{"compound": "alpha-AlCl4Cu", "method": "DFT (r2SCAN)", "density [g/cm³]": 2.61, "energy above competing phases [meV/atom]": -9, "cohesive energy [eV/atom]": 3.51}
{"compound": "xenotime O4PTb", "system": "neutral Tb-site vacancy, μ_Tb at the Tb-rich limit", "method": "DFT (r2SCAN)", "defect formation energy [eV]": 17.08}
{"compound": "Ga3Ti9N6H", "space_group": "P-31m", "system": "no spin", "method": "DFT (r2SCAN)", "energy of formation [eV per atom]": -1.43}
{"compound": "Sc3SeS3", "space_group": "I4132", "method": "r2SCAN+rVV10", "density [g/cm³]": 3.52, "energy above competing phases [meV/atom]": 50, "cohesive energy [eV/atom]": 5.64, "states at Fermi level [per eV per atom]": 0.38}
{"compound": "LaSc4Au5", "space_group": "P4/mmm", "system": "(111) surface", "method": "r2SCAN+rVV10", "surface energy [J/m²]": 1.36}
{"compound": "Ga5Ti2Zr", "space_group": "I4/mmm, #139", "system": "(1 1 6) facet", "method": "DFT (r2SCAN)", "work function [eV]": 4.23}
{"compound": "CoLi2O4Sn", "space_group": "P2/m, #10", "method": "r2SCAN+U", "volume [Å³ per atom]": 9.9}
{"compound": "Ge7Pb", "space_group": "P-43m, #215", "method": "DFT-LDA", "energy of formation [eV per atom]": 0.12}
{"compound": "CrGa2Te4", "space_group": "P-3m1, #164", "method": "r2SCAN+rVV10, harmonic", "lowest optical phonon at Γ (negative if imaginary) by r2SCAN [cm⁻¹]": 24, "highest phonon at Γ without the LO shift by r2SCAN [cm⁻¹]": 229, "lowest phonon among the waves that double the cell (negative if imaginary) by r2SCAN [cm⁻¹]": 14, "most imaginary phonon (negative, or 0 if there is none) by r2SCAN [cm⁻¹]": 0, "top of the phonon spectrum by r2SCAN [cm⁻¹]": 229, "mean phonon frequency by r2SCAN [cm⁻¹]": 125}
{"compound": "magnetoplumbite-type Al12O19Sr", "method": "DFT (r2SCAN)", "energy of formation [eV per atom]": -3.32}
{"compound": "La2O7Ti2 pyrochlore", "method": "hybrid DFT (HSE06)", "energy of formation [eV per atom]": -3.43}
{"compound": "IrNiZr", "space_group": "Imma, #74", "system": "(1 1 0) facet, non-spin-polarized", "method": "DFT (r2SCAN)", "surface energy [J/m²]": 2.25}
{"compound": "FeHg12Mg3Se16", "space_group": "I-43m, #217", "method": "r2SCAN+rVV10", "remark": "the magnetic order is undecided", "net moment [μB per atom]": 0.00}
{"compound": "ordered MgTe0.8S0.2", "space_group": "I-4m2, #119", "method": "an optimally tuned hybrid (PBE-based)", "tuned share of exact exchange at short range [%]": 45.1, "spread of the Wannier function that it's tuned on [Å²]": 2.76}
{"compound": "ZrMo2O8", "space_group": "P-31c", "method": "r2SCAN+D4", "energy of formation [eV per atom]": -2.56}
{"compound": "Co5Fe2Ti", "space_group": "Pbam, #55", "method": "DFT (r2SCAN)", "energy of formation [eV per atom]": -0.13}
{"compound": "Co2GaNb", "space_group": "Fm-3m, #225", "method": "DFT (r2SCAN)", "mean energy of a set of vacancies [eV]": 1.59}
{"compound": "Au7Rh", "space_group": "Fm-3m, #225", "system": "(1 1 0) facet", "method": "r2SCAN+rVV10", "work function [eV]": 5.22}
{"compound": "La5RhSb2", "space_group": "Pnma, #62", "method": "r2SCAN+rVV10", "density [g/cm³]": 7.00, "energy above competing phases [meV/atom]": -14, "cohesive energy [eV/atom]": 5.11, "states at Fermi level [per eV per atom]": 0.79}
{"compound": "LaLiTl", "space_group": "P-6m2, #187", "method": "DFT (r2SCAN)", "density [g/cm³]": 7.17, "energy above competing phases [meV/atom]": 10, "cohesive energy [eV/atom]": 2.93, "states at Fermi level [per eV per atom]": 0.50}
{"compound": "AgBr4Mn", "space_group": "P2_1/c, #14", "method": "r2SCAN+rVV10", "energy of formation [eV per atom]": -0.75}
{"compound": "Nb12InSn3", "space_group": "Pmmm", "system": "(101) surface", "method": "DFT (PBEsol)", "work function [eV]": 4.15}
{"compound": "Al2LaMg4", "space_group": "Cmmm, #65", "method": "DFT (r2SCAN)", "calculated band gap [eV]": 0.00}
{"compound": "Hf5NiSb3", "space_group": "P63/mcm", "system": "(10-10) surface", "method": "DFT (r2SCAN)", "adsorption energy of F by r2SCAN [eV]": -2.534}